Relaxed structures from a DFT study of these cases:
- an O vacancy with added N near the interface of amorphous HfO2 on amorphous In2O3
- an O vacancy near the interface of amorphous HfO2 on amorphous In2O3

They can include metastable forms and reference structures, such as a clean host or a free molecule. Learned potentials proposed many of the starting structures, and made any amorphous part.

A periodic cell (Hf40In52NO157, charge -1), relaxed in r2SCAN:
250
Lattice="11 0 0 0 11 0 0 0 26.2338" pbc="T T T"
O 10.913 9.497 0.015
Hf 7.74 8.159 0.197
O 5.874 9.487 0.239
Hf 5.558 5.512 0.311
O 9.547 7.167 0.267
O 0.014 4.59 0.388
O 3.89 6.499 0.549
In 9.868 0.242 0.617
O 1.092 0.841 0.566
In 1.814 5.727 0.582
O 7.756 0.876 0.737
O 2.734 3.699 0.994
O 2.828 9.671 1.12
In 5.749 0.361 1.373
In 0.777 2.934 1.418
In 4.381 8.323 1.465
O 3.793 1.282 1.582
O 6.507 7.244 1.673
O 8.675 9.348 1.668
O 9.921 2.001 1.866
In 10.703 8.334 1.914
In 7.94 2.867 2.03
O 5.568 4.637 2.091
O 1.482 7.257 2.102
In 2.134 0.153 2.438
O 6.098 2.039 2.624
In 4.18 3.087 2.686
O 0.995 4.763 2.894
O 8.242 4.713 3.053
O 0.194 10.199 3.071
O 5.624 10.139 3.173
O 1.383 1.959 3.286
In 7.48 9.123 3.321
O 4.244 7.489 3.427
In 6.486 5.928 3.462
In 10.141 5.35 3.648
O 9.954 7.465 3.748
In 2.341 6.441 3.801
In 10.292 1.409 3.881
O 8.243 1.948 4.062
O 3.478 4.509 4.176
In 6.325 0.919 4.538
O 7.117 7.56 4.542
O 2.68 10.539 4.466
O 4.336 1.986 4.62
O 10.395 3.403 4.716
In 1.536 3.619 4.669
In 4.219 9.026 4.883
O 7.859 10.388 4.93
In 0.789 9.608 5.056
O 2.214 8.044 5.301
O 6.399 4.973 5.415
In 8.29 3.543 5.485
O 1.204 5.593 5.565
O 10.684 0.464 5.672
O 9.207 5.47 5.704
In 8.909 7.499 5.7
In 4.779 3.684 5.807
In 3.18 0.872 6.087
O 5.087 10.666 6.136
O 6.673 2.341 6.196
O 1.808 2.561 6.426
O 10.321 8.892 6.456
In 8.948 10.571 6.646
O 4.591 7.876 6.668
In 2.583 6.699 6.997
In 10.694 4.939 7.103
O 4.137 5.161 7.208
In 5.979 6.285 7.157
O 7.511 7.846 7.237
O 9.571 3.069 7.38
In 0.306 1.559 7.512
O 4.184 2.309 7.46
O 1.88 10.897 7.498
In 5.96 1.297 7.837
In 5.718 9.26 7.907
O 1.54 5.019 8.135
O 7.381 10.728 8.095
O 10.061 6.58 8.292
O 10.092 0.064 8.364
In 2.936 3.585 8.542
In 0.227 9.137 8.539
O 7.221 5.14 8.609
O 1.708 7.685 8.596
O 4.704 10.849 8.988
In 8.192 7.135 9.158
O 5.874 7.621 9.217
O 1.457 2.155 9.317
In 8.593 3.436 9.294
In 2.624 0.291 9.502
O 6.57 2.365 9.548
In 0.687 6.079 9.733
O 9.45 8.828 9.733
O 10.376 4.372 9.794
In 8.649 10.791 10.016
O 3.956 4.358 10.143
In 5.958 4.484 10.215
O 1.208 9.987 10.246
O 9.304 1.807 10.574
In 5.629 0.764 10.818
O 6.718 9.967 10.938
O 3.672 1.31 11.031
In 0.31 2.995 11.011
O 7.765 4.219 11.26
O 7.817 7.25 11.271
In 5.646 7.994 11.298
O 0.352 7.211 11.421
O 1.575 4.838 11.469
O 3.505 7.558 11.641
O 5.655 5.875 11.806
In 1.831 8.714 11.8
In 9.545 8.242 11.9
In 3.57 5.416 12.044
O 9.126 10.359 12.096
In 8.305 2.562 12.405
O 6.699 1.222 12.504
O 0.98 1.853 12.663
O 10.159 3.731 12.795
In 7.614 5.721 12.838
O 2.111 10.48 12.827
In 3.116 1.993 12.886
In 0.177 5.546 12.989
In 10.865 0.012 13.104
O 4.345 3.656 13.114
O 0 8.917 13.347
O 5.642 8.861 13.3
In 7.249 10.305 13.258
O 9.41 6.687 13.439
O 9.314 1.554 13.965
O 7.218 3.661 14.126
O 3.926 6.034 14.208
O 1.474 4.088 14.259
O 3.777 1.158 14.622
Hf 0.124 2.675 14.559
O 6.539 6.225 14.603
Hf 5.306 4.324 14.803
O 0.773 6.518 14.751
O 8.616 9.17 14.752
In 2.357 10.496 14.846
Hf 4.774 7.978 14.943
O 0.553 0.604 15.078
Hf 10.451 8.074 15.144
O 6.934 0.372 15.153
Hf 2.373 5.521 15.541
Hf 7.972 2.242 15.554
O 9.678 3.649 15.605
O 1.246 8.85 15.657
O 3.575 3.878 15.948
N 3.941 9.67 15.926
O 6.279 8.421 16.079
Hf 4.956 0.567 16.166
O 5.95 2.653 16.21
O 9.299 6.474 16.291
O 3.404 7.092 16.428
Hf 7.284 6.796 16.511
Hf 8.121 10.091 16.507
O 9.153 0.87 16.561
O 0.89 2.474 16.6
O 5.78 5.344 16.722
O 10.114 9.455 16.9
Hf 0.103 0.759 17.346
Hf 9.471 4.684 17.298
Hf 2.386 8.587 17.287
O 1.707 5.041 17.395
O 8.094 3.205 17.46
O 6.306 10.728 17.501
O 3.698 1.16 17.617
Hf 2.592 3.111 17.644
O 7.98 8.346 17.821
O 1.542 10.43 17.878
Hf 6.289 3.954 17.983
O 0.724 7.511 18.113
O 7.73 5.579 18.267
O 4.436 3.442 18.542
O 10.639 4.446 18.84
Hf 10.006 8.61 18.803
O 8.523 10.402 18.82
O 10.132 1.552 19.027
O 1.542 1.677 18.95
Hf 6.628 9.666 19.126
O 3.214 9.028 19.174
Hf 2.96 0.151 19.343
Hf 1.257 5.845 19.349
O 5.894 7.819 19.361
O 2.169 3.892 19.639
O 3.209 6.226 19.62
O 9.138 7.173 19.916
O 5.001 10.695 19.913
Hf 0.291 2.921 20.127
O 6.18 4.46 20.083
Hf 7.205 6.394 20.207
O 10.54 9.894 20.26
Hf 8.993 0.594 20.416
Hf 4.127 3.685 20.508
Hf 4.075 7.672 20.494
O 7.246 1.79 20.59
O 0.571 7.426 20.651
O 3.725 1.706 20.764
O 7.224 10.233 21.061
O 0.339 4.918 21.203
O 1.98 10.748 21.208
O 9.629 2.48 21.336
O 8.47 5.129 21.311
Hf 5.653 0.775 21.513
O 5.533 6.65 21.517
Hf 0.897 9.1 21.726
Hf 7.484 3.48 21.823
Hf 9.956 6.526 21.83
O 1.136 2.464 21.999
O 3.236 4.709 21.997
O 7.847 7.596 21.984
O 2.846 8.055 22.048
O 5.411 2.851 22.151
O 9.368 0.115 22.373
O 10.06 8.519 22.643
O 4.304 10.93 22.729
Hf 2.511 1.054 22.818
Hf 8.09 9.552 22.873
Hf 1.359 4.443 23.023
O 6.509 4.766 23.217
O 0.68 6.457 23.232
Hf 10.275 1.778 23.274
Hf 6.55 6.787 23.373
O 6.833 0.306 23.525
O 8.251 2.762 23.504
Hf 4.486 4.385 23.612
O 6.21 8.816 23.647
O 0.853 0.586 23.815
O 3.035 2.811 23.825
O 1.205 9.031 23.816
O 9.225 6.285 23.896
O 10.789 3.647 24.001
O 4.623 6.418 23.999
Hf 2.678 7.304 24.006
O 2.538 5.229 24.513
Hf 5.075 10.299 24.53
Hf 10.513 7.868 24.683
O 8.629 9.022 24.799
O 3.174 0.414 24.869
O 3.575 8.907 24.904
O 9.402 1.113 25.013
Hf 7.473 1.755 25.088
In 9.424 4.736 25.307
O 6.922 6.557 25.441
O 4.996 3.891 25.524
O 5.515 1.14 25.57
O 1.327 7.396 25.611
Hf 1.829 10.063 25.561
In 3.558 2.24 25.874
O 7.877 3.583 26.175

A periodic cell (Hf40In52NO157, charge -1), relaxed in r2SCAN:
250
Lattice="11 0 0 0 11 0 0 0 26.2338" pbc="T T T"
O 10.893 9.492 0.036
Hf 7.723 8.173 0.219
O 5.87 9.482 0.242
Hf 5.546 5.508 0.322
O 9.529 7.167 0.274
O 10.997 4.571 0.398
In 9.853 0.251 0.586
O 1.09 0.81 0.575
In 1.797 5.71 0.596
O 3.876 6.49 0.57
O 7.748 0.876 0.715
O 2.726 3.679 1
O 2.832 9.639 1.173
In 5.75 0.348 1.374
In 0.77 2.916 1.433
In 4.407 8.306 1.494
O 3.786 1.258 1.59
O 6.493 7.237 1.688
O 8.666 9.346 1.692
O 9.92 1.973 1.873
In 10.688 8.334 1.948
In 7.942 2.848 2.027
O 5.559 4.626 2.098
O 1.45 7.229 2.123
In 2.139 0.132 2.481
O 6.098 2.023 2.623
In 4.183 3.063 2.693
O 0.996 4.723 2.893
O 8.243 4.692 3.043
O 0.204 10.174 3.12
O 5.635 10.118 3.176
O 1.374 1.928 3.294
O 4.246 7.46 3.445
In 7.493 9.105 3.359
In 6.491 5.907 3.473
In 10.145 5.321 3.644
In 2.341 6.412 3.804
O 9.928 7.436 3.753
In 10.286 1.359 3.895
O 8.242 1.917 4.053
O 3.474 4.481 4.185
In 6.325 0.893 4.543
O 2.689 10.509 4.502
O 4.335 1.958 4.626
O 7.111 7.535 4.565
O 10.4 3.365 4.722
In 1.542 3.576 4.676
In 4.227 8.991 4.905
O 7.872 10.373 4.96
In 0.805 9.58 5.116
O 2.226 8.004 5.311
O 6.4 4.948 5.418
In 8.29 3.506 5.482
O 1.195 5.557 5.547
O 10.678 0.426 5.702
O 9.204 5.431 5.686
In 8.92 7.46 5.717
In 4.779 3.663 5.813
In 3.198 0.829 6.125
O 5.101 10.635 6.143
O 6.673 2.318 6.19
O 1.806 2.493 6.425
O 10.335 8.84 6.496
O 4.6 7.859 6.694
In 8.967 10.509 6.686
In 2.588 6.653 6.993
In 10.697 4.862 7.062
O 4.154 5.141 7.229
In 5.996 6.268 7.163
O 7.535 7.83 7.248
O 9.559 3.009 7.367
In 0.318 1.507 7.534
O 4.197 2.291 7.452
O 1.875 10.807 7.528
In 5.983 1.294 7.843
In 5.73 9.247 7.923
O 1.557 4.935 8.085
O 7.392 10.711 8.113
O 10.015 6.433 8.312
O 10.12 0.019 8.416
In 2.951 3.531 8.568
O 7.227 5.107 8.613
O 1.648 7.597 8.565
In 0.27 9.125 8.629
O 4.699 10.873 8.964
In 8.199 7.094 9.183
O 5.921 7.584 9.206
O 1.515 2.042 9.334
In 8.62 3.414 9.298
In 2.636 0.173 9.551
O 6.577 2.353 9.563
In 0.672 5.956 9.686
O 9.442 8.806 9.742
O 10.46 4.187 9.782
In 8.608 10.763 10.035
O 4.026 4.163 10.191
In 6.008 4.484 10.251
O 1.325 9.833 10.394
O 9.261 1.755 10.592
In 5.573 0.812 10.816
O 6.597 9.984 10.924
In 0.335 2.78 11.037
O 3.592 1.026 11.237
O 7.826 4.272 11.269
O 0.247 7.089 11.336
O 7.817 7.239 11.319
O 3.517 7.393 11.341
In 5.634 7.96 11.268
O 1.599 4.701 11.386
O 5.671 5.842 11.87
In 9.557 8.241 11.903
In 1.807 8.444 11.928
In 3.549 5.358 11.988
O 8.945 10.298 12.116
In 8.275 2.598 12.386
O 6.636 1.309 12.509
O 1.038 1.664 12.746
O 10.197 3.62 12.752
In 3.097 2.099 12.936
In 0.184 5.462 12.851
In 7.547 5.775 12.965
O 4.392 3.638 13.106
O 0.114 8.996 13.248
In 7.088 10.356 13.211
O 5.799 8.738 13.329
O 9.44 6.663 13.484
O 3.045 9.084 13.46
In 10.21 10.765 13.732
O 9.209 1.59 14.004
O 3.744 5.978 14.112
O 1.158 6.803 14.104
O 7.195 3.861 14.179
O 1.404 4.098 14.208
Hf 0.133 2.638 14.512
O 3.691 1.009 14.57
Hf 4.322 8.007 14.555
O 6.2 6.466 14.718
O 8.834 9.384 14.718
Hf 5.161 4.405 14.845
In 2.305 10.424 14.845
O 6.939 0.324 15.152
O 0.558 0.572 15.169
Hf 10.507 7.723 15.166
O 9.657 3.631 15.52
Hf 2.121 5.565 15.536
Hf 7.924 2.332 15.59
O 1.125 8.873 15.781
O 3.459 3.88 15.866
N 4.043 9.633 16.041
O 5.904 2.67 16.15
O 8.732 6.518 16.064
Hf 4.953 0.558 16.182
O 0.094 5.962 16.164
O 3.311 7.118 16.273
Hf 8.226 10.151 16.535
O 9.257 0.894 16.573
O 0.94 2.588 16.556
Hf 6.906 6.801 16.594
O 5.581 5.25 16.813
O 9.816 8.854 17.014
Hf 9.575 4.92 17.051
O 6.853 8.696 17.096
Hf 2.474 8.639 17.28
Hf 0.184 0.939 17.413
O 8.117 3.319 17.391
O 6.419 0.171 17.587
O 3.6 1.112 17.582
Hf 2.653 3.165 17.647
O 2.033 5.094 17.559
Hf 6.329 3.94 18.042
O 1.342 10.381 18.023
O 7.604 5.695 18.271
O 0.962 7.544 18.251
O 4.481 3.336 18.584
O 10.665 4.537 18.738
O 8.52 10.157 18.788
O 1.499 1.745 18.934
O 10.07 1.586 19.027
Hf 10.321 8.637 18.974
Hf 6.495 9.796 19.02
O 3.276 9.083 19.17
Hf 2.921 0.194 19.373
Hf 1.34 5.845 19.355
O 5.92 7.898 19.395
O 2.178 3.885 19.713
O 3.293 6.226 19.751
O 9.087 7.324 19.805
O 4.955 10.797 19.912
Hf 0.214 3.023 20.095
O 6.173 4.498 20.119
Hf 7.191 6.455 20.217
Hf 8.947 0.566 20.386
O 10.543 10.048 20.399
Hf 4.109 3.721 20.528
O 7.216 1.827 20.564
Hf 4.094 7.74 20.554
O 0.492 7.569 20.671
O 3.663 1.743 20.82
O 7.185 10.264 21.008
O 0.318 4.992 21.186
O 2.001 10.762 21.211
O 9.577 2.528 21.308
O 8.489 5.188 21.276
Hf 5.643 0.821 21.538
O 5.542 6.713 21.548
Hf 7.489 3.522 21.786
Hf 9.933 6.604 21.839
Hf 0.898 9.188 21.845
O 1.086 2.528 21.981
O 3.224 4.733 22.039
O 7.872 7.622 21.993
O 2.821 8.093 22.087
O 5.404 2.874 22.163
O 9.25 0.195 22.363
O 10.038 8.593 22.704
O 4.278 10.953 22.734
Hf 2.491 1.107 22.798
Hf 8.049 9.591 22.868
Hf 1.331 4.479 23.013
Hf 10.242 1.824 23.23
O 6.505 4.8 23.195
O 0.65 6.499 23.229
Hf 6.565 6.806 23.398
O 6.792 0.328 23.511
O 8.212 2.79 23.488
Hf 4.483 4.4 23.626
O 6.176 8.839 23.618
O 0.791 0.568 23.676
O 3.02 2.825 23.842
O 9.2 6.312 23.897
O 1.207 9.037 23.891
O 10.758 3.682 23.991
O 4.626 6.425 24.031
Hf 2.67 7.308 24.043
O 2.508 5.244 24.526
Hf 5.044 10.309 24.523
Hf 10.489 7.89 24.715
O 8.577 9.04 24.811
O 3.116 0.412 24.867
O 3.577 8.902 24.948
O 9.391 1.149 24.993
Hf 7.456 1.778 25.075
In 9.41 4.757 25.318
O 4.994 3.886 25.53
O 6.912 6.566 25.46
O 5.493 1.135 25.57
O 1.309 7.387 25.638
Hf 1.842 10.041 25.639
In 3.548 2.23 25.879
O 7.865 3.589 26.175

A periodic cell (Hf40In52NO157, charge +3), relaxed in r2SCAN:
250
Lattice="11 0 0 0 11 0 0 0 26.2338" pbc="T T T"
Hf 7.766 8.14 0.209
O 5.892 9.45 0.245
Hf 5.699 5.422 0.325
O 9.577 7.155 0.262
O 0.113 4.566 0.381
In 1.906 5.707 0.496
O 4.002 6.401 0.488
In 9.869 0.277 0.608
O 1.084 0.786 0.62
O 7.747 0.939 0.735
O 2.796 3.678 0.992
O 2.847 9.618 1.133
In 5.774 0.318 1.4
In 0.833 2.91 1.443
In 4.393 8.244 1.389
O 3.823 1.245 1.592
O 6.593 7.122 1.606
O 8.7 9.368 1.638
O 9.952 2.016 1.898
In 10.769 8.305 1.886
O 1.552 7.185 2.041
In 7.952 2.837 2.058
O 5.643 4.56 2.104
In 2.169 0.117 2.465
O 6.132 1.979 2.675
In 4.237 3.032 2.711
O 1.019 4.696 2.924
O 0.255 10.129 3.058
O 8.248 4.653 3.162
O 5.675 10.114 3.218
O 1.411 1.92 3.313
In 7.572 9.172 3.335
O 4.347 7.411 3.368
In 6.431 5.966 3.466
In 10.181 5.335 3.625
O 10.045 7.451 3.727
In 2.407 6.381 3.751
In 10.338 1.424 3.937
O 8.297 1.923 4.081
O 3.541 4.477 4.164
O 7.182 7.578 4.501
O 2.727 10.511 4.509
In 6.373 0.9 4.589
O 4.372 1.957 4.665
In 1.627 3.559 4.674
In 4.285 8.995 4.813
O 10.463 3.406 4.86
In 0.827 9.525 5.016
O 7.932 10.385 4.97
O 2.284 7.989 5.231
In 8.24 3.632 5.344
O 6.391 5.015 5.414
O 1.33 5.552 5.556
O 10.791 0.432 5.699
O 9.231 5.487 5.666
In 8.961 7.512 5.658
In 4.819 3.669 5.823
In 3.252 0.814 6.148
O 6.737 2.391 6.206
O 5.145 10.646 6.158
O 1.904 2.521 6.467
O 10.405 8.847 6.479
O 4.636 7.875 6.612
In 9.067 10.544 6.659
In 10.796 4.835 6.912
In 2.64 6.688 6.962
O 4.179 5.15 7.244
In 6.008 6.305 7.154
O 7.571 7.845 7.223
O 4.275 2.286 7.488
In 0.391 1.554 7.557
O 9.77 3.056 7.559
O 1.949 10.851 7.654
In 5.758 9.32 7.83
In 6.094 1.373 7.896
O 1.549 4.935 8.142
O 7.47 10.751 8.071
O 10.103 6.327 8.252
O 10.208 0.043 8.41
In 2.997 3.567 8.503
O 7.298 5.141 8.629
O 1.752 7.633 8.593
In 0.459 9.244 8.576
In 8.356 7.097 9.04
O 4.79 10.934 9.044
O 5.812 7.643 9.11
O 1.567 2.121 9.41
In 8.786 3.553 9.362
In 2.741 0.296 9.632
O 6.669 2.378 9.65
In 0.684 6.035 9.657
O 9.613 8.787 9.675
In 8.717 10.786 9.956
O 4.083 4.196 10.148
In 6.075 4.472 10.208
O 10.413 4.454 10.296
O 1.433 9.907 10.462
O 9.39 1.806 10.6
In 5.651 0.824 10.88
O 6.811 10.049 10.873
In 0.423 2.794 11.112
O 7.928 7.18 11.134
In 5.93 8.024 11.102
O 3.667 1.043 11.399
O 7.816 4.258 11.363
O 0.448 7.131 11.422
O 1.663 4.665 11.585
In 9.647 8.22 11.785
In 3.623 5.201 11.946
O 5.688 5.894 11.863
O 3.631 7.385 11.951
In 1.92 8.607 11.983
O 9.163 10.274 12.023
In 8.363 2.555 12.365
O 6.743 1.262 12.58
O 0.955 1.449 12.781
In 0.029 5.456 12.754
O 10.257 3.554 12.925
In 7.579 5.77 12.891
O 6.042 8.73 13.136
In 3.077 1.972 13.168
O 4.407 3.579 13.195
In 7.343 10.368 13.235
O 9.375 6.772 13.396
O 0.212 8.881 13.399
In 10.537 10.851 13.432
O 3.101 9.203 13.649
Hf 4.491 7.776 13.923
O 9.234 1.507 14.012
O 1.646 3.644 14.189
O 7.241 3.806 14.237
O 3.738 5.9 14.388
Hf 0.088 2.507 14.621
O 6.337 6.373 14.62
O 8.844 9.456 14.649
O 0.55 6.159 14.7
O 3.705 0.804 14.768
Hf 5.264 4.318 14.883
O 0.548 0.425 15.22
O 6.958 0.404 15.227
Hf 10.417 7.904 15.156
In 2.289 10.248 15.231
Hf 2.16 5.15 15.385
Hf 7.974 2.334 15.553
O 9.726 3.668 15.628
O 1.363 8.366 15.823
O 4.461 8.262 15.936
O 3.558 3.688 15.953
O 5.934 2.665 16.207
O 8.98 6.532 16.198
Hf 5.059 0.764 16.322
Hf 6.964 6.819 16.533
N 4.082 9.54 16.475
Hf 8.244 10.269 16.5
O 9.29 1.012 16.559
O 0.925 2.472 16.621
O 5.584 5.302 16.772
O 9.966 9.131 16.884
O 7.036 8.701 17.006
Hf 9.389 4.779 17.259
O 1.788 5.074 17.326
O 8.066 3.258 17.44
Hf 0.142 0.852 17.466
O 3.588 1.122 17.629
O 6.312 0.059 17.741
Hf 2.624 3.075 17.708
Hf 2.18 8.382 17.68
O 1.473 10.327 17.724
O 4.066 9.373 17.893
Hf 6.286 3.99 18.058
O 0.449 7.309 18.079
O 7.64 5.626 18.209
O 4.467 3.37 18.551
O 8.553 10.309 18.652
O 10.624 4.471 18.76
Hf 9.995 8.636 18.92
O 1.509 1.623 19.019
O 10.068 1.619 19.04
Hf 6.57 9.48 18.981
O 2.951 6.81 19.08
O 5.724 7.601 19.073
Hf 1.182 5.817 19.347
Hf 2.887 0.053 19.388
O 8.264 7.888 19.428
O 2.209 3.93 19.612
O 2.242 9.095 19.723
O 6.114 4.472 20.111
Hf 0.246 2.945 20.174
O 4.795 10.01 20.2
O 10.539 10.012 20.239
Hf 7.041 6.485 20.273
Hf 8.914 0.583 20.358
Hf 4.031 7.982 20.364
O 3.943 1.497 20.543
Hf 4.198 3.5 20.544
O 0.06 7.391 20.496
O 7.179 1.776 20.56
O 7.243 10.197 20.927
O 8.535 5.166 21.077
O 0.368 4.896 21.188
O 9.568 2.514 21.323
O 1.891 10.9 21.341
Hf 5.682 0.607 21.547
O 5.432 6.982 21.455
Hf 0.963 9.104 21.604
Hf 7.503 3.501 21.736
O 3.278 4.66 21.91
O 1.135 2.469 21.994
Hf 9.932 6.434 22
O 7.908 7.487 21.988
O 2.745 7.912 21.953
O 5.399 2.787 22.168
O 9.311 0.156 22.321
O 10.077 8.527 22.631
Hf 8.128 9.551 22.835
O 4.24 10.991 22.786
O 6.468 4.896 22.939
Hf 2.41 1.038 22.969
Hf 1.391 4.406 23.024
O 0.715 6.449 23.173
Hf 10.194 1.811 23.295
O 6.793 0.338 23.422
Hf 6.451 6.88 23.38
O 8.173 2.84 23.486
O 6.207 8.894 23.543
Hf 4.5 4.386 23.564
O 1.254 9.097 23.735
O 3.009 2.841 23.827
O 4.576 6.426 23.896
Hf 2.668 7.319 23.946
O 0.751 0.676 23.953
O 10.752 3.698 23.951
O 9.307 6.285 23.969
O 2.554 5.237 24.489
Hf 5.063 10.307 24.53
Hf 10.532 7.943 24.669
O 8.6 9.008 24.757
O 3.142 0.411 24.941
O 3.603 8.892 24.878
O 9.312 1.162 25.006
Hf 7.413 1.857 25.1
O 5.119 3.843 25.426
In 9.483 4.782 25.403
O 6.919 6.573 25.363
O 5.521 1.107 25.569
O 1.354 7.446 25.572
Hf 1.835 10.021 25.609
In 3.61 2.245 25.885
O 7.858 3.675 26.212
O 10.888 9.499 26.205

A periodic cell (Hf40In52NO157, charge +5), relaxed in r2SCAN:
250
Lattice="11 0 0 0 11 0 0 0 26.2338" pbc="T T T"
Hf 7.752 8.153 0.239
O 5.879 9.455 0.246
Hf 5.679 5.438 0.341
O 9.569 7.16 0.28
O 0.109 4.576 0.4
O 3.982 6.414 0.499
In 9.855 0.281 0.628
O 1.087 0.801 0.614
In 1.893 5.718 0.557
O 7.742 0.946 0.75
O 2.8 3.689 0.993
O 2.839 9.647 1.129
In 5.77 0.325 1.407
In 0.838 2.911 1.433
In 4.366 8.259 1.397
O 3.828 1.26 1.591
O 6.576 7.136 1.617
O 8.695 9.376 1.653
O 9.957 2.027 1.897
In 10.774 8.329 1.903
In 7.957 2.848 2.073
O 5.651 4.567 2.11
O 1.569 7.233 2.065
In 2.175 0.137 2.469
O 6.138 1.988 2.682
In 4.244 3.043 2.715
O 1.045 4.732 2.916
O 0.249 10.163 3.06
O 8.258 4.67 3.163
O 5.664 10.125 3.224
O 1.422 1.942 3.306
In 7.558 9.188 3.347
O 4.347 7.426 3.373
In 6.434 5.981 3.466
In 10.194 5.346 3.612
O 10.073 7.463 3.74
In 2.415 6.407 3.774
In 10.354 1.441 3.934
O 8.315 1.94 4.088
O 3.562 4.494 4.167
O 7.195 7.585 4.51
O 2.729 10.528 4.504
In 6.381 0.923 4.587
O 4.376 1.971 4.665
In 1.654 3.577 4.66
In 4.281 9.017 4.8
O 10.492 3.432 4.855
In 0.833 9.538 5.007
O 7.926 10.404 4.972
In 8.251 3.654 5.333
O 2.287 8.013 5.258
O 6.398 5.03 5.405
O 1.373 5.56 5.572
In 8.984 7.524 5.646
O 10.809 0.45 5.697
O 9.242 5.498 5.672
In 4.829 3.685 5.821
In 3.259 0.829 6.138
O 6.745 2.421 6.199
O 5.152 10.672 6.159
O 1.921 2.545 6.47
O 10.411 8.87 6.483
O 4.65 7.893 6.588
In 9.081 10.573 6.643
In 10.828 4.821 6.883
In 2.656 6.706 6.987
In 6.022 6.334 7.103
O 7.582 7.856 7.224
O 4.205 5.164 7.268
In 0.412 1.562 7.543
O 4.291 2.29 7.484
O 9.782 3.05 7.541
O 1.967 10.857 7.651
In 5.77 9.345 7.783
In 6.111 1.383 7.873
O 7.487 10.771 8.051
O 1.562 4.929 8.158
O 10.188 6.357 8.194
O 10.231 0.06 8.404
In 3.003 3.56 8.473
In 0.478 9.244 8.539
O 7.324 5.179 8.61
O 1.776 7.634 8.64
In 8.448 7.071 8.97
O 5.739 7.673 9.084
O 4.811 10.966 9.06
In 8.757 3.517 9.314
O 1.574 2.126 9.415
In 2.751 0.302 9.626
O 6.71 2.444 9.61
O 9.62 8.797 9.65
In 0.685 6.013 9.666
In 8.763 10.821 9.927
O 4.136 4.126 10.149
In 6.083 4.558 10.161
O 10.326 4.469 10.277
O 1.415 9.928 10.451
O 9.375 1.824 10.636
O 6.888 10.178 10.825
In 5.66 0.914 10.855
In 6.143 8.193 10.965
In 0.381 2.803 11.082
O 7.969 7.13 11.07
O 3.676 1.02 11.422
O 7.705 4.315 11.422
O 0.401 7.124 11.44
O 1.588 4.62 11.518
In 9.642 8.225 11.737
In 3.558 5.033 11.914
O 3.395 7.135 11.89
In 1.915 8.573 11.895
O 9.176 10.244 12.02
O 5.605 6.094 12.064
In 8.334 2.614 12.382
O 6.721 1.305 12.587
O 0.952 1.466 12.796
In 0.047 5.465 12.782
O 10.229 3.587 12.936
In 7.596 5.824 12.9
O 6.12 8.739 13.013
In 3.078 1.901 13.196
O 4.383 3.53 13.216
In 7.345 10.419 13.231
O 9.398 6.859 13.413
In 10.493 10.884 13.428
Hf 4.619 7.514 13.521
O 0.383 8.991 13.516
O 3.253 9.051 13.499
O 9.224 1.524 14.008
O 1.629 3.703 14.176
O 7.231 3.787 14.278
O 3.796 5.875 14.483
Hf 0.103 2.522 14.613
O 6.388 6.373 14.615
O 8.863 9.451 14.643
O 0.589 6.212 14.707
O 3.631 0.639 14.809
Hf 5.266 4.299 14.906
In 2.15 10.096 14.873
O 0.546 0.418 15.218
O 6.952 0.388 15.222
Hf 10.416 7.906 15.155
Hf 2.179 5.161 15.416
Hf 7.981 2.315 15.568
O 9.727 3.641 15.648
O 4.627 8.175 15.702
O 1.522 8.373 15.879
O 3.553 3.642 15.957
O 5.926 2.629 16.233
O 9.043 6.48 16.179
Hf 5.037 0.798 16.331
N 4.543 9.255 16.294
Hf 7.059 6.753 16.517
Hf 8.225 10.234 16.493
O 9.279 0.967 16.561
O 0.942 2.475 16.604
O 5.63 5.274 16.771
O 9.963 9.082 16.888
O 7.047 8.623 17.008
Hf 9.41 4.737 17.288
Hf 0.145 0.849 17.447
O 1.799 5.065 17.354
O 3.957 9.175 17.411
O 8.065 3.229 17.461
O 3.592 1.06 17.676
Hf 2.617 3.075 17.728
O 6.252 10.947 17.684
Hf 1.948 8.323 17.831
O 1.377 10.296 17.839
Hf 6.297 3.975 18.093
O 0.317 7.219 18.094
O 7.675 5.609 18.221
O 4.471 3.338 18.568
O 8.536 10.304 18.646
O 10.634 4.417 18.786
O 1.497 1.662 19.008
Hf 9.922 8.634 18.96
Hf 6.599 9.464 19.037
O 10.075 1.577 19.052
O 2.871 6.835 19.129
O 5.658 7.636 19.083
Hf 1.151 5.756 19.42
Hf 2.815 0.117 19.488
O 8.193 7.902 19.459
O 2.214 3.932 19.642
O 2.321 9.134 19.73
O 6.09 4.496 20.117
O 4.767 10.032 20.068
Hf 0.227 2.917 20.208
Hf 7.002 6.479 20.318
O 10.486 9.978 20.284
Hf 8.903 0.589 20.382
Hf 4.012 7.999 20.41
O 7.164 1.786 20.539
O 0.047 7.393 20.514
O 3.865 1.52 20.634
Hf 4.186 3.515 20.571
O 7.219 10.205 20.942
O 8.514 5.173 21.082
O 0.344 4.881 21.21
O 9.549 2.501 21.332
O 1.807 10.907 21.363
O 5.419 7.01 21.485
Hf 5.678 0.633 21.584
Hf 0.914 9.088 21.674
Hf 7.494 3.499 21.755
O 3.275 4.684 21.917
O 1.124 2.472 22.014
Hf 9.908 6.429 22.036
O 7.896 7.487 22.005
O 2.708 7.929 21.981
O 5.409 2.781 22.171
O 9.296 0.159 22.342
O 10.057 8.519 22.658
O 4.216 10.932 22.756
O 6.448 4.913 22.922
Hf 8.112 9.557 22.867
Hf 2.417 1.047 22.977
Hf 1.381 4.404 23.056
O 0.701 6.445 23.184
Hf 10.187 1.808 23.325
O 6.763 0.346 23.4
Hf 6.46 6.883 23.425
O 8.161 2.842 23.495
Hf 4.485 4.41 23.587
O 6.201 8.895 23.558
O 3.007 2.852 23.826
O 1.223 9.099 23.766
O 4.579 6.443 23.929
O 0.757 0.682 23.971
O 10.738 3.701 23.97
O 9.28 6.284 23.987
Hf 2.655 7.321 23.984
O 2.56 5.238 24.496
Hf 5.049 10.306 24.542
Hf 10.518 7.943 24.71
O 8.585 9.014 24.776
O 3.152 0.43 24.927
O 3.579 8.906 24.892
O 9.299 1.163 25.02
Hf 7.405 1.889 25.136
O 5.132 3.848 25.43
In 9.478 4.798 25.435
O 6.925 6.568 25.389
O 5.524 1.11 25.567
O 1.334 7.422 25.59
Hf 1.818 10.064 25.618
In 3.619 2.258 25.893
O 7.862 3.676 26.226
O 10.88 9.509 26.22
